LaVMn2 (P-3m1) by r²SCAN → volumetric mass density 5.81 g/cc, energy relative to competing phases 46 meV atom⁻¹, cohesive energy of the solid 3.84 eV/atom, D(EF) 0.60 per eV per atom
HfTiSe3 (R3m) by r²SCAN+rVV10 → volumetric mass density 6.96 g/cc, energy relative to competing phases 121 meV atom⁻¹, cohesive energy of the solid 5.28 eV/atom, D(EF) 0.56 per eV per atom
CsTaS3 (Cmc21) by r²SCAN+rVV10 → volumetric mass density 4.89 g/cc, energy relative to competing phases -42 meV atom⁻¹, cohesive energy of the solid 5.04 eV/atom
AlPO4 (P21) by r²SCAN → volumetric mass density 2.47 g/cc, energy relative to competing phases 245 meV atom⁻¹, cohesive energy of the solid 5.67 eV/atom; vs expt.: AlPO4 (phase not stated): density 2618 kg/m³, or 2.618 g/cm³ (single crystal)
Hg3As4O12I2 (P-1) by r²SCAN+rVV10 → volumetric mass density 6.51 g/cc, energy relative to competing phases 12 meV atom⁻¹, cohesive energy of the solid 3.52 eV/atom
ScZrFe3Ge (P63mc) by r²SCAN → volumetric mass density 6.95 g/cc, energy relative to competing phases 50 meV atom⁻¹, cohesive energy of the solid 4.99 eV/atom, D(EF) 0.53 per eV per atom
LaThMnCuP2O2 (P4/nmm) by r²SCAN → volumetric mass density 7.20 g/cc, cohesive energy of the solid 5.88 eV/atom, D(EF) 0.21 per eV per atom
NiCo3S4 (R-3m) by r²SCAN+rVV10 → volumetric mass density 4.69 g/cc, cohesive energy of the solid 4.42 eV/atom, D(EF) 0.56 per eV per atom
MnFe6Al3 (P21/m) by r²SCAN → volumetric mass density 6.24 g/cc, energy relative to competing phases 69 meV atom⁻¹, cohesive energy of the solid 4.35 eV/atom, D(EF) 0.49 per eV per atom
Zr2As2Te (P21/m) by r²SCAN+rVV10 → volumetric mass density 6.65 g/cc, energy relative to competing phases 44 meV atom⁻¹, cohesive energy of the solid 5.24 eV/atom, D(EF) 0.29 per eV per atom
Mn2InTiTe5 (P1) by r²SCAN+rVV10 → volumetric mass density 5.46 g/cc, energy relative to competing phases 30 meV atom⁻¹, cohesive energy of the solid 3.60 eV/atom, D(EF) 0.17 per eV per atom
WRe4C2N (P-6m2) by r²SCAN → volumetric mass density 17.90 g/cc, energy relative to competing phases 96 meV atom⁻¹, cohesive energy of the solid 7.36 eV/atom, D(EF) 0.23 per eV per atom